When Mo3WCr9 (R3m) is calculated with PET-OMat-S (machine-learned potential), the bulk elastic modulus is 231 GPa.
We ran HSE12s on a H_i× center in LaRhAl5 (P4/mmm) (28 atoms per supercell) and found that its density of states N(E) averaged over approximately EF ± 0.4 eV is 0.248 states/eV per atom.
We ran WC on a Sc2InN3(010) slab (Pmmn) (slab thickness = 4.5 Å) and found that its electron affinity χ is 2.51 eV.
We ran SevenNet-0 (machine-learned potential) on a neutral O interstitial in Au5Ag (Amm2) (36-atom cell, Ag-rich) and found that its ΔEf is 0.79 eV.